[r2SCAN+rVV10] diamond(111), with one H on each top C atom, after adsorbing 9.1 O per nm², reaction H2O(g) → O(surface) + H2(g), cell area 0.88 nm² (remark: this method missed its lab check on metals): integral reaction energy at this coverage, averaged from zero coverage = 0.64 eV
[HISS] GaAs, point defect Mo_i, total spin moment of 1 μB in the +1 charge state and 0 μB in the 0 charge state: configuration-coordinate difference ΔQ between the q = +1 and q = 0 equilibrium geometries = 2.40 amu^½ Å, maximum displacement of any atom between the q = +1 and q = 0 geometries = 0.14 angstrom
[r²SCAN] substitutional Ta on the Ti site at the coherent C54 TiSi2(001)/O-terminated α-quartz SiO2(0001) interface, substituting on the most open Ti site, one solute atom per 0.59 nm², matched at 1:1 surface cells, rotated by 0.1°, SiO2 strained by -2.9% and -3.4%, with a the shortest axis and c the longest (remark: not checked against measurements; an idealized interface, with no sites tried inside the SiO2): impurity segregation energy with respect to a substitutional lattice site in bulk TiSi2 (negative if bound) = 0.48 eV
[HISS] N_Si–H complex near the Si(001)/HfO2 interface, 2.1 Å into the silicon from its upper (001) interface with HfO2 (interface 1) (remark: one site in one model; a metastable level in HSE06; its depth differs with its charge; the same calculation in HSE06 missed its lab check): defect level (+2/+1) above E_V of silicon = 1.02 eV
[r2SCAN+rVV10] AlN (0001) face with adsorbed fluorine (F/top-layer Al atomic ratio = 0.75), surface F atom (bonded to Al; level with the adsorbate-free surface's top heavy atom; one of 5 alike) beside intact adsorbed SiCl4, at a coverage of 1.00/nm² (remark: the slab has an unscreened polarization field; at best metastable, as a reacted form is lower; a bond of the surface opens): interatomic distance between bonded F and Al atoms = 1.65 angstrom
[HSE06-D3(BJ)//r2SCAN+rVV10 with a CCSD(T) cluster correction] dried amorphous SiO2, with strained, exposed Si and 1.4 free OH per nm², reaction O-H* + Si2Cl6 → O-Si(SiCl3)Cl2* + HCl (first ligand exchange; SiCl3 = trichlorosilyl), 1.45 nm² cell (remark: r2SCAN+rVV10 missed its lab check on barriers; may bind too strongly, as part of the slab is held; one patch of a glass that a learned potential made): activation energy from the adsorbed state = 1.06 eV
[r2SCAN ΔSCF on r2SCAN+rVV10 geometries] non-crystalline HfO2 carrying 6.7 OH per nm² of surface, C atom (in C12H33HfN4; bonded to 3 H and N; one of 4 alike) of reacted Hf(NEtMe)4 (turned into C12H33HfN4 (with H from the slab, on O)), at a coverage of 0.42/nm² (remark: its lab check passed, but had no case like this; one small patch, and a learned potential made the glass; other products may be lower): BE(C 1s) relative to E_vac of the surface prior to adsorption (single-line experimental calibration) = 289.60 eV
[PBEsol ΔSCF on r2SCAN+rVV10 geometries] hydroxylated hexagonal La2O3(0001), with 10.0 OH per nm², surface O atom (bonded to 3 La, and to Al of the adsorbate; 0.3 Å below the adsorbate-free surface's top heavy atom; one of 2 alike) beside the adsorbed product of the step O-H* + O-AlMe(OiPr)* → (O)2Al(OiPr)* + CH4 (earlier: AlMe2(OiPr) monomer binds at O-H and loses Me as CH4), coverage 0.83 per nm² (remark: its lab check passed, but had no case like this; one of several forms of this termination; the surface is metastable, as it has a lower form; the substrate's O line converged slowly; the product may have lower forms; a little less sure, as it converged slowly): ΔE_B(O 1s) relative to the substrate line = 0.54 eV
[LAK with a full core hole on r2SCAN geometries] amorphous form of In2O3, O atom (neighbours In at 2.10 Å (which has 6 O), In at 2.11 Å (6 O), In at 2.23 Å (6 O), In at 2.32 Å (6 O)), defect-free quenched configuration #5, spectral broadening 1 eV, measured ZnO peak used as the energy calibration standard (remark: not checked against measurements; a learned potential made the glass): σ_peak (O K-edge absorption, 1st of 2 peaks) = 0.87 Mb, O K-edge XANES peak height (absolute cross section, 2nd of 2 peaks) = 0.94 Mb
[transition-state theory on rev-vdW-DF2//r2SCAN+rVV10] hydroxylated β-Ga2O3(010), with 5.8 terminal OH and 5.8 bridging OH per nm², reaction O-H* + ZnEt2 → O-ZnEt* + C2H6 (first ligand exchange), 1.37 nm² cell (remark: r2SCAN+rVV10 missed its lab check on barriers): log10 of the first-order rate constant in s⁻¹ for barrier crossing from the adsorbed state at 100 °C = 8.8, log10 of the first-order rate constant in s⁻¹ for barrier crossing from the adsorbed state at 200 °C = 9.7, log10 of the first-order rate constant in s⁻¹ for barrier crossing from the adsorbed state at 300 °C = 10.2, log10 of the first-order rate constant in s⁻¹ for barrier crossing from the adsorbed state at 400 °C = 10.6
[HISS] H interstitial close to the Si(111)/Si3N4 interface, Δz = 5.8 Å into Si from interface 1, 2 Si bonded in the +1 state, 1 Si in the -1 state (remark: one site in one model; the same calculation in HSE06 missed its lab check): defect level (+1/-1) above E_V of silicon = 1.12 eV
[r2SCAN on HSE06 geometries] wurtzite ZnO (P63mc), Al on Zn's site next to Cu on Zn's site, charge +1, spin 1/2, about Cs symmetry, nucleus: Cu with 4 O at 1.92 to 2.18 Å, part of the defect and with the most spin: Voronoi atomic spin population ρ = 0.680 electrons